Simulation summary

According to LAK on r²SCAN geometries, a Zn atom (bonded to 4 O; 3.42 Å from the defect) at interstitial H (charge -1; as H on metal; nearest metals Zn at 1.6 Å, In at 2.0 Å, Ga at 2.9 Å, Ga at 3.1 Å and In at 3.3 Å) in amorphous InGaZnO4 of low density (5.24 g/cm³) (remark: such values missed their lab check; a learned potential made the glass; usually not the lowest form at this charge) has a C_Q(⁶⁷Zn) of 18.5 MHz.